Simulation summary

At the r2SCAN level, hexagonal TiNi3 (P6_3/mmc, No. 194) shows an ε2^inter(0.5 eV) of 22, an ε2^inter(0.75 eV) of 30, an ε2^inter(1 eV) of 35, an ε2^inter(1.25 eV) of 56, an ε2^inter(1.5 eV) of 50 and an ε2^inter(2 eV) of 47.
According to r2SCAN+rVV10, cubic Gd3SiI3 (I4_132, No. 214) has a magnetization M of 0.03 μ_B/atom.